Q: What does MACE-MPA-0+D3(BJ) (machine-learned potential) give for a neutral Sn-on-Ti antisite (Sn_Ti) in half-Heusler SnNiTi (F4̄3m) (24-atom cell, from the pure elements)?
A: The defect formation energy is 1.58 eV.

Task: estimate the DFT-PBEsol result for a neutral Se vacancy (next to 3 Cu and 1 Zn) in CuZnSe2 (R3m) (28-atom cell).
Answer: mean outward shift of the defect site's first shell of neighbours 0.605 Å and largest shift of a host atom 0.607 Å

Q: What does LDA+U give for the titanium vanadium oxide TiVO₄ (Pc)?
A: The density of states within about 0.4 eV of the Fermi level is 0.262 states/eV per atom, the spin polarisation near the Fermi level is 99.96 % and the largest spin moment on one atom is 1.063 μB.

Task: estimate the DFT-PBEsol result for the (112̄0) face of lead cadmium telluride Pb₃CdTe₄ (R3̄m) (4.5 Å film).
Answer: ionization potential 4.93 eV